Calculated properties

Q: What does r2SCAN with semicore states give for a Ga atom (bonded to 5 O at 1.82 to 2.10 Å) in amorphous Ga2O3 (defect-free, quenched sample 8) (remark: such values missed their lab check; a learned potential made the glass)?
A: The quadrupole interaction constant C_Q of the ⁷¹Ga nucleus is -16.1 MHz.

Q: What does r2SCAN meta-GGA give for a Ga atom (bonded to 5 O; to 4 O without the defect; 2.53 Å from the defect) at an O vacancy with one H 4.1 Å away (charge -1; as H on metal; the missing O was bonded to 2 Ga and 1 Zn; the metals nearest to the vacant site are Zn at 1.3 Å, Ga at 1.4 Å, Ga at 2.5 Å, Ga at 3.3 Å and Ga at 3.7 Å) in gallium zinc oxide (amorphous, 2 Ga per 1 Zn) (remark: such values missed their lab check; a learned potential made the glass; metals trap two of the electrons; includes a lasting rearrangement of the glass)?
A: The quadrupole interaction constant C_Q of the ⁷¹Ga nucleus is 6.9 MHz and the η$_{Q}$ is 0.87.

Q: What does LAK on r2SCAN geometries give for a Ga atom (bonded to 4 O; 2.32 Å from the defect) at interstitial H (charge +1; as a hydroxyl; nearest metals Ga at 2.3 Å, Ga at 2.5 Å, In at 2.8 Å, Ga at 2.8 Å and In at 3.3 Å) in indium gallium oxide (amorphous, 1 In per 5 Ga) (remark: such values missed their lab check; a learned potential made the glass; includes a lasting rearrangement of the glass)?
A: The quadrupole interaction constant C_Q of the ⁷¹Ga nucleus is -16.4 MHz.

Q: What does LAK on r2SCAN geometries give for a Ga atom (bonded to 5 O; to 4 O without the defect; 2.81 Å from the defect) at interstitial H (charge +1; as a hydroxyl; nearest metals Ga at 2.3 Å, Ga at 2.8 Å, Ga at 2.9 Å, Zn at 2.9 Å and Ga at 3.1 Å) in amorphous Ga-Zn oxide (Ga:Zn = 5:1) (remark: such values missed their lab check; a learned potential made the glass)?
A: The quadrupole interaction constant C_Q of the ⁷¹Ga nucleus is -34.5 MHz.